We ran r²SCAN on In$_{3}$PdBa$_{2}$ (Cm, #8) and found that its reflectance at a wavelength of 450 nm is 48 %, its reflectance at a wavelength of 550 nm is 48 %, its reflectance at a wavelength of 633 nm is 53 % and its reflectance at a wavelength of 650 nm is 54 %. We ran r²SCAN on Ga$_{2}$AuPd (C2/m, #12) and found that its reflectance at a wavelength of 450 nm is 51 %, its reflectance at a wavelength of 550 nm is 56 %, its reflectance at a wavelength of 633 nm is 63 % and its reflectance at a wavelength of 650 nm is 65 %. When Ge$_{5}$AsTe$_{4}$ (I4/mmm, #139) is calculated with r2SCAN+rVV10, the reflectance at a wavelength of 450 nm is 79 %, the reflectance at a wavelength of 550 nm is 78 %, the reflectance at a wavelength of 633 nm is 80 % and the reflectance at a wavelength of 650 nm is 81 %. We ran r²SCAN on ScPd2AgGa2 (P-3m1) and found that its reflectance at a wavelength of 450 nm is 42 %, its reflectance at a wavelength of 550 nm is 48 %, its reflectance at a wavelength of 633 nm is 64 % and its reflectance at a wavelength of 650 nm is 66 %. We ran r²SCAN on Ru$_{2}$ScSb (Fm$\bar{3}$m, #225) and found that its reflectance at a wavelength of 450 nm is 44 %, its reflectance at a wavelength of 550 nm is 56 %, its reflectance at a wavelength of 633 nm is 54 % and its reflectance at a wavelength of 650 nm is 53 %. We ran r²SCAN on PrZn11 (I41/amd) and found that its reflectance at a wavelength of 450 nm is 71 %, its reflectance at a wavelength of 550 nm is 68 %, its reflectance at a wavelength of 633 nm is 65 % and its reflectance at a wavelength of 650 nm is 65 %. When In$_{5}$Pt$_{2}$Ba (Immm, #71) is calculated with r²SCAN, the reflectance at a wavelength of 450 nm is 57 %, the reflectance at a wavelength of 550 nm is 63 %, the reflectance at a wavelength of 633 nm is 66 % and the reflectance at a wavelength of 650 nm is 67 %. When Fe$_{4}$MnTa$_{5}$ (P4/mmm, #123) is calculated with r²SCAN, the reflectance at a wavelength of 450 nm is 55 %, the reflectance at a wavelength of 550 nm is 55 %, the reflectance at a wavelength of 633 nm is 54 % and the reflectance at a wavelength of 650 nm is 54 %. We ran r²SCAN on GaPt$_{8}$Si$_{2}$ (C2/m, #12) and found that its reflectance at a wavelength of 450 nm is 60 %, its reflectance at a wavelength of 550 nm is 63 %, its reflectance at a wavelength of 633 nm is 64 % and its reflectance at a wavelength of 650 nm is 64 %. When Ti5TaNb2 (Cm) is calculated with r²SCAN, the reflectance at a wavelength of 450 nm is 54 %, the reflectance at a wavelength of 550 nm is 53 %, the reflectance at a wavelength of 633 nm is 54 % and the reflectance at a wavelength of 650 nm is 55 %. When Pd$_{6}$La$_{2}$P$_{3}$ (P$\bar{6}$2m, #189) is calculated with r²SCAN, the reflectance at a wavelength of 450 nm is 50 %, the reflectance at a wavelength of 550 nm is 54 %, the reflectance at a wavelength of 633 nm is 51 % and the reflectance at a wavelength of 650 nm is 51 %. We ran r²SCAN on CoNdSi$_{2}$ (Cmcm, #63) and found that its reflectance at a wavelength of 450 nm is 39 %, its reflectance at a wavelength of 550 nm is 40 %, its reflectance at a wavelength of 633 nm is 40 % and its reflectance at a wavelength of 650 nm is 41 %.